Formula  Space group  System  Method  Li–Ga bond length at the defect (64-site supercell, single k-point) [Å]
diamond cubic Si  Fd-3m  Ga on Si's site next to interstitial Li, charge 0, C3v symmetry  HSE06 at r²SCAN's lattice  2.386